First-principles data

- ring opening of adsorbed cyclo[CCCHCHCH] to CCHCHCHC* on Rh(100): harmonic transition-state theory on optB88-vdW//rev-vdW-DF2 (remark: the same calculation in rev-vdW-DF2 missed its lab check on barriers) log10 of the forward rate constant in s⁻¹ at 200 °C 5.7, log10 of the forward rate constant in s⁻¹ at 300 °C 7.2, log10 of the forward rate constant in s⁻¹ at 400 °C 8.2, decadic logarithm of the backward rate coefficient in s⁻¹ at 300 °C 0.8